First-principles data

non-crystalline InGaZnO4 with OH, in reconstructed form, recoil ejection of H from the surface, outermost H atom with 1 H-O bond to the surface, 6.049 eV recoil along the outward surface normal, 1.16 nm² cell, 0 K, single trajectory by r2SCAN molecular dynamics (remark: a learned potential made the glass) -> atomic-sphere-projected spin magnetic moment of the hydrogen at 1.67 fs into the trajectory 0.00 μ_B, atomic-sphere-projected spin magnetic moment of the hydrogen at 3.85 fs into the trajectory 0.00 μ_B, atomic-sphere-projected spin magnetic moment of the hydrogen at 7.53 fs into the trajectory 0.31 μ_B, atomic-sphere-projected spin magnetic moment of the hydrogen at 15.1 fs into the trajectory 0.38 μ_B
monoclinic-phase HfO2 (-111), bare, then loaded with HBr at 0.8 per square nanometre, recoil ejection of H from the surface, single trajectory, H bonded to 1 surface O atom and 0.39 Å lower than the highest atom, given 5.704 eV of kinetic energy along the outward normal, 1.31 nm² supercell, T = 0 K by r2SCAN molecular dynamics -> atomic-sphere-projected spin magnetic moment of the hydrogen at 1.74 fs into the trajectory 0.00 μ_B, atomic-sphere-projected spin magnetic moment of the hydrogen at 4.18 fs into the trajectory 0.00 μ_B, atomic-sphere-projected spin magnetic moment of the hydrogen at 9.28 fs into the trajectory 0.34 μ_B, atomic-sphere-projected spin magnetic moment of the hydrogen at 18.51 fs into the trajectory 0.38 μ_B
slab of Si0.5Ge0.5(100)-(2×1) with each dimer atom capped by a single H and HF subsequently added at an areal density of 1.6 nm⁻², recoil ejection of H from the surface, outermost H atom with 1 H-Ge bond to the surface, 3.326 eV recoil along the outward surface normal, 1.22 nm² cell, 0 K, single trajectory by r2SCAN molecular dynamics -> atomic-sphere-projected spin magnetic moment of the hydrogen at 2.26 fs into the trajectory 0.00 μ_B, atomic-sphere-projected spin magnetic moment of the hydrogen at 5.24 fs into the trajectory 0.00 μ_B, atomic-sphere-projected spin magnetic moment of the hydrogen at 9.7 fs into the trajectory 0.32 μ_B, atomic-sphere-projected spin magnetic moment of the hydrogen at 16.01 fs into the trajectory 0.36 μ_B